DFT results

Al1 Cd2 Nb1 S6 in R3 was studied in MACE-MPA-0 (machine-learned potential), where its enthalpy of formation equals -0.71 eV/atom. Within PBEsol, Cr1 Fe2 Ni1 Ti4 in R3m is found to have a DOS within ~0.2 eV of EF of 0.753 states/eV per atom. Within BLYP, titanium monosulphide in P6_3/mmc (remark: doubtful: it includes the strain energy of another functional's geometry) is found to have an enthalpy of formation of -1.27 eV/atom. When it is measured, the formation enthalpy is -65 kcal/mol (298 K). Within PBE, Ge1 O6 Sr2 Zr1 in Fm-3m is found to have an effective mass of electrons of 0.43 m_e. Se2 Sn3 Te1 in P-3m1 (-0.75% equibiaxial strain in (0001)) was studied in SevenNet-0 (machine-learned potential) (remark: without LO-TO splitting), where its highest optical phonon frequency at Γ equals 162 1/cm. Within r2SCAN, F1 H3 Mg1 Zn1 in Amm2 is found to have an enthalpy of formation of -0.83 eV/atom. N5 Ta3 Zr2 in I4/mmm was studied in PET-OMat-S (machine-learned potential), where its elastic tensor component C44 equals 39.08 GPa, its Poisson's ratio νH in the Hill approximation equals 0.366, its vL (polycrystal) equals 5.674 km/s, its transverse sound velocity vt of the polycrystalline aggregate equals 2.606 km/s and its θD from the mean sound velocity equals 389.2 K. Nb2 Ni1 O8 Pb2 in P2_1/m was studied in r2SCAN, where its net spin moment equals 0.15 Bohr magnetons per atom.